First-principles data

- gaseous (tert-butylimido)tris(dimethylamido)tantalum (Ta(NtBu)(NMe2)3), C atom (bonded to 3 H and C; one of 3 alike), isolated molecule: PBEsol ΔSCF on r2SCAN+rVV10 geometries (remark: its lab check passed, but lacked some of these elements) C 1s photoelectron peak position on a vacuum-referenced binding-energy scale calibrated with one experimental line 289.81 eV, ΔE$_B$(C 1s) relative to C bound to 4 H in CH$_4$(g) -1.03 eV
- CF3C(O)CC(CF3)O adsorbed on Ir(111): optB88-vdW//rev-vdW-DF2 (remark: the same calculation in rev-vdW-DF2 missed its lab check) E$_{form}$ using H$_2$O, CH$_4$, HF and H$_2$ gases as references 8.68 eV
- amorphous Ga$_2$O$_3$ (a-Ga$_2$O$_3$), O atom (bonded to 3 Ga; 2.91 Å from the defect) at an O vacancy (charge 0; the missing O was bonded to 3 Ga; nearest metals Ga at 1.4 Å, Ga at 1.5 Å, Ga at 2.3 Å, Ga at 3.2 Å and Ga at 3.6 Å): LAK on r2SCAN geometries (remark: such values missed their lab check; a learned potential made the glass; the sign means little, as η is near 1) oxygen-17 quadrupolar coupling C_Q 4.80 MHz
- amorphous GaZnO_x (Ga/Zn = 5/1), Ga atom (bonded to 4 O; to 5 O without the defect; 2.22 Å from the defect) at an O vacancy holding two H (charge +2; as one H on metal and a hydroxyl; the missing O was bonded to 3 Ga; nearest metals Ga at 1.8 Å, Ga at 1.9 Å, Ga at 2.2 Å, Ga at 3.4 Å and Ga at 3.7 Å): LAK on r2SCAN geometries (remark: such values missed their lab check; a learned potential made the glass) ⁷¹Ga NMR quadrupolar coupling parameter C_Q 23.3 MHz
- a-SiC:H (42 at.% H, Si$_{40}$C$_{44}$H$_{60}$), reaction Si-Si + H2O → Si-OH + H-Si of one molecule with one Si-Si bond, at one 2.49 Å bond picked for a low product, with the attacked Si bonded to 1 H, 2 C and 1 Si, and the leaving Si to 3 C and 1 Si at angles of 98°, 107° and 135° to the bond, with the molecule beside it, before it reacts: r2SCAN+rVV10 (remark: the glass is a bond-switching model) net Bader charge of the silicon atom under attack 2.14 e, net atomic charge of the leaving Si from Bader analysis 1.84 e, Bader charge of the molecule-derived O -1.24 e, net atomic charge of the transferred H from Bader analysis 0.60 e
- SiHF$_3$* → SiF$_3$* + H* on Ni/Si-terminated NiSi(111): RPBE//rev-vdW-DF2 transition-state energy relative to the adsorbed reactant 0.57 eV, apparent activation energy relative to the gas-phase reactant 0.66 eV
- zero-bias (short-circuit) capacitor with W(110) contacts on both faces of a P42/nmc HfO$_2$(100) layer, 8 cation planes thick, clamped to the polar phase's lattice, pseudocubic indices, fourfold axis in the plane along the polar phase's long axis, bcc W strained to fit the film, abrupt single-domain model: RPBE on r2SCAN+rVV10 geometries (remark: the same calculation in HSE06 missed its lab check) n-type Schottky barrier height Φ$_{Bn}$ (mean of the two interfaces) 1.31 eV, E$_F$ − E$_{VBM}$ (mean of both interfaces) 3.44 eV
- gas-phase reaction AlH2(iPr-amd) → AlH2 + iPr-amd, iPr-amd: N,N'-diisopropylacetamidinate: a collision-limit estimate on ωB97M-V//PBE0-D3(BJ) with Lindemann falloff (remark: not checked against measurements) log10 of the upper-bound first-order rate constant (s⁻¹) at 300 °C under 100 Pa of N$_2$ -27.5
- an isolated pair of neutral F and As atoms, lowest electronic state found, spin-unrestricted: scalar-relativistic Hartree-Fock (remark: unlike r2SCAN's) excess of α over β electrons at an interatomic distance of 0.15 Å 2, excess of α over β electrons at an interatomic distance of 0.2 Å 2
- gas-phase dissociation Mo(EtCp)2H2 → Mo(EtCp)2H + H: B2GP-PLYP-D3(BJ)//ωB97X-D3(BJ) (remark: not checked against measurements) bond dissociation energy at 0 K 2.89 eV
- D022 TaNi3 (I4/mmm), r2SCAN structure: r2SCAN ρ₀λ product along a (constant mean free path approximation) 12.8 ×10⁻¹⁶ Ω m², ρλ along the c axis at constant λ 14.8 ×10⁻¹⁶ Ω m², ρ$_{0λ}$ from the directionally averaged conductivity in the constant-mean-free-path approximation 13.4 ×10⁻¹⁶ Ω m²
- wurtzite GaN (P63mc), F on N's site, neutral, F relaxed off the site, like an interstitial beside a vacancy, 1e20 defects/cm³, averaged over directions: HSE06 (partly with r2SCAN force constants) + T-matrix and Boltzmann transport (remark: the same calculation in r2SCAN missed its lab check; rough, as an atom is too loosely held to be harmonic) κ$_L$ (300 K, defect mass perturbation only) 238 W m-1 K-1, LTC at 300 K with the defect modelled solely by changes in interatomic force constants 78.1 W m-1 K-1
- tetragonal (P42/nmc) ZrO$_2$:Al,F with Al at a cation-site fraction of 6.25% and F at an anion-site fraction of 3.12%, stress-free, one quasi-random Zr30Al2O62F2 cell: PBEsol (remark: not checked against measurements) theoretical bandgap energy (counting any defect levels) 4.09 eV
- single Mo atom on suspended single-layer 1H-MoSe$_2$ with one V_Se in the top face: HSE06+rVV10 on r2SCAN+rVV10 geometries (remark: not checked against measurements; the top is a crossing of two electronic states; from below, a trap on the path costs more to leave; assumes that the spin changes freely) activation energy for passing through the sheet from above, starting from the landing site 3.15 eV, out-of-plane diffusion barrier across the sheet from the bottom side, from the landing site 0.81 eV
- wz-CoO(0001) with 5.7 bridging OH nm⁻², as a model of the native oxide on cobalt, tetrakis(dimethylamido)hafnium adsorbed on a full inhibitor layer of acetic acid (bound by AcOH + OH* → C2H3O2* + H2O; 5.7 per nm²), less one molecule per cell,, 1.40 nm² cell: r2SCAN+rVV10 (remark: not checked against measurements) molecular adsorption energy (negative if bound) -0.83 eV
- HBr bound to hydroxylated monoclinic ZrO$_2$($\bar{1}$11), areal density of bridging OH 4.5/nm², coverage 0.75 per nm², intact: RPA@PBEsol//r2SCAN+rVV10 (remark: not checked against measurements; at best metastable, as a reacted form is lower in r2SCAN+rVV10) adsorbate binding energy E$_b$ (more negative = stronger binding) -0.34 eV
- wurtzite AlN with 8.33% Lu on the cation sublattice, (0001) film at 0% biaxial strain, one quasi-random Al44Lu4N48 cell, single domain: r2SCAN+rVV10 (remark: not checked against measurements) elastic constant C$_{11}$ 368 GPa, elastic constant C$_{12}$ 142 GPa, elastic constant C$_{13}$ 117 GPa, elastic constant C$_{33}$ 330 GPa, elastic constant C$_{44}$ 113 GPa
- α-cristobalite SiO$_2$(101) with a single-silanol density of 4.9 nm⁻², reaction O-InMe2* + NH2 → O-InMe(CH2)* + NH3 (hydrogen abstraction by a radical; following O-H* + InMe3 → O-InMe2* + CH4; the grafted In is bonded to one O and one OH of the surface), 1.63 nm² cell: transition-state theory on RPBE//r2SCAN+rVV10 (remark: not checked against measurements; depends by tenths of an eV on whether the radical is hydrogen-bonded; depends on whether the radical takes a hydrogen bond) log10 of the gas-surface reaction rate per available site (s⁻¹) at a reactant partial pressure of 1 Torr and 100 °C -0.5, log10 of the gas-surface reaction rate per available site (s⁻¹) at a reactant partial pressure of 1 Torr and 200 °C 0.3, log10 of the gas-surface reaction rate per available site (s⁻¹) at a reactant partial pressure of 1 Torr and 300 °C 0.8, log10 of the gas-surface reaction rate per available site (s⁻¹) at a reactant partial pressure of 1 Torr and 400 °C 1.2
- Si(110) with a single hydrogen atom chemisorbed on each first-layer silicon atom, etch step (*Si)SiF3 + HF(g) + HF(g) → *SiH + HF(g) + SiF4(g) (HF breaking the last Si-Si back bond, with a second HF as the proton's relay; once the site has reacted with 2 HF), 1.25 nm² cell: HSE06-D3(BJ)//r2SCAN+rVV10 with a ωB97M-V cluster correction (remark: not checked against measurements) coadsorption energy E$_{coads}$ of both reactant molecules (negative = bound) -0.55 eV
- surface reaction SiHI$_2$* → SiI$_2$* + H* on the Si-terminated MnP-type RhSi(011) surface (axes b < a < c): harmonic transition-state theory on optB88-vdW//rev-vdW-DF2 (remark: the same calculation in rev-vdW-DF2 missed its lab check on barriers) log10 k$_f$(200 °C) in s⁻¹ 9.9, log10 k$_f$(300 °C) in s⁻¹ 10.5, log10 k$_f$(400 °C) in s⁻¹ 11.0, log10 of the reverse rate constant in s⁻¹ at 300 °C, per site at unit coverages 8.3
- CH$_2$CO adsorbed on the Rh(111) surface: optB88-vdW//rev-vdW-DF2 (remark: the same calculation in rev-vdW-DF2 missed its lab check) adsorption energy ΔE$_{ads}$ (exothermic negative) -1.71 eV, ΔE$_f$ (vs. CH$_4$(g), H$_2$O(g), H$_2$(g)) 2.07 eV
- V_O + NH complex near the a-HfO$_2$/a-In$_2$O$_3$ interface, 2.4 Å into the amorphous In2O3 from interface 1: TASK (remark: one site in one model; a metastable level in HSE06; the glass itself may hold the carrier; the passivant doesn't stay bonded at the defect; includes a wider rearrangement of the stack; its depth differs with its charge; the same calculation in HSE06 missed its lab check) ε(+2/+1) − E$_{VBM}$, a-In$_2$O$_3$ 1.47 eV
- intermediate in the aqueous cleavage of the Al-N bond of [Al(OH)3-NH2]⁻ (a cluster model of AlN in an alkali) by HCl, 3 further explicit waters, etchant at 1 mol/L, its parts already together, a path on which the metal first binds the new group; at this point: with the bond whole and a new group other than water on the metal: ωB97M-V/SMD//B3LYP-D4 Al(central)–N(leaving) Wiberg index 0.34, IAO-derived charge of the aluminum center 1.36 e, IAO partial charge of the leaving nitrogen atom -0.80 e, Al-Cl Wiberg bond order (new bond) 0.51
- N2O adsorbed on fluorinated wurtzite ZnO(10-10), with 11.9 F per nm², coverage 0.75 per nm², intact: r2SCAN+rVV10 (remark: the surface is metastable, as it has a lower form) E$_{def}$,surf 0.09 eV, deformation energy of the adsorbate 0.00 eV, adsorbate-surface interaction energy E$_{int}$ at the adsorbed geometry -0.46 eV, non-local dispersion part of the adsorption energy -0.18 eV, ΔZPVE upon adsorption 0.02 eV, highest harmonic wavenumber of the adsorbate 2353 cm-1
- amorphous InGaZnO4, O atom (bonded to 2 Ga and 1 Zn; 3.04 Å from the defect) at an O vacancy (charge +2; the missing O was bonded to 1 In, 1 Ga and 1 Zn; nearest metals Ga at 2.1 Å, Zn at 2.1 Å, In at 2.5 Å, Ga at 3.0 Å and Zn at 3.4 Å): r2SCAN (remark: such values missed their lab check; a learned potential made the glass) oxygen-17 quadrupolar coupling C_Q 4.96 MHz, quadrupolar asymmetry parameter η$_Q$ 0.46
- the gas-phase dissociative ionization e⁻ + TaF5(SMe2) → TaF4(SMe2)⁺ + F + 2 e⁻: r2SCAN-D4//ωB97X-D3(BJ) (remark: not checked against measurements) 0 K thermochemical threshold energy 12.55 eV
- unsupported (101) nanosheet comprising 6 cationic layers of orthorhombic Pca21-HfO$_2$, polar axis c, bare: HSE06 on r2SCAN+rVV10 geometries (remark: not checked against measurements) bulk energy difference ΔE, parent phase minus monoclinic (P21/c) phase 72.4 meV per cation
- a C dangling bond (backed by three Si) near the interface of nitrided SiO2 on 4H-SiC(11-20), 0.8 Å into the 4H-SiC from interface 2: HSE06 (remark: one site in one model; one charge is only metastable; this method failed its lab check) position of the +1/0 charge transition level relative to the valence-band maximum of 4H-SiC -0.36 eV, E$_C$ − E(+1/0) for 4H-SiC 3.50 eV, ε(+1/0) − E$_{VBM}$, a-SiO$_2$ 2.23 eV, E$_C$ − E$_t$ (+1/0, a-SiO$_2$) 5.24 eV
- CaPdIn$_4$ (Cmcm), axes a < c < b: r2SCAN lattice parameter a 4.490 Å, cell parameter along the b axis 16.718 Å, lattice constant c 7.557 Å
- gas-phase reaction Sc(acac)3 → Sc(acac)2(CH3) + CH3C(O)CHCO, acac: acetylacetonate: transition-state theory on PBE0-D3(BJ)//ωB97M-V with Lindemann falloff (remark: the same calculation in ωB97M-V missed its lab check on main-group rates; the saddle lies below the separated products; a bond opens before this saddle, over an unknown barrier) log10 of the upper-bound first-order rate constant (s⁻¹) at 300 °C under 100 Pa of N$_2$ -14.3
- Ru(0001) under a methylated silica monolayer that faces it with 4 methyl groups per Si8O12 cell, a model of a low-k dielectric: RPBE+D4 (remark: not checked against measurements; an idealized interface) adhesion work 0.204 J m⁻²
- gas-phase dissociation SnMe2(SiH3) → SnMe2 + SiH3: PBE0-D3(BJ)//ωB97X-D3(BJ) (remark: not checked against measurements) bond dissociation energy at 0 K 1.70 eV